Calculated properties

crystal; case; functional; remark; solute segregation energy from the preferred site in bulk rhodium (negative for binding) [eV]
diffusion of Cl along the Rh(111)–β-Si3N4(0001) coincidence boundary; 25:3 lattice match, 30° rotation, strains of 2% and 2% in Si3N4; r2SCAN; "this method missed its lab check; an idealized interface"; -2.44
Sn transport along the Σ9 (221) symmetric [1-10]-tilt grain boundary in face-centered cubic Rh; -; PBEsol; the same calculation in r2SCAN missed its lab check; -0.29
S interfacial diffusion along the coincidence boundary between Rh(111) and 3C-SiC(111) terminated by Si; 4:3 lattice match, 30° rotation, strains of 0.7% and 0.7% in SiC; r2SCAN; "this method missed its lab check; an idealized interface"; -0.72